| crystal | system | method | remark | transition level above valence band of Si (+1/0) [eV] |
|---|---|---|---|---|
| SiO2 on Si(001) under 1.5% biaxial compression | Si dangling bond (backed by three Si, a centre of the Pb family) near the interface, depth in Si = 0.9 Å, relative to interface 1 | TASK | one site in one model; one charge is only metastable; the same calculation in HSE06 failed its lab check | -0.35 |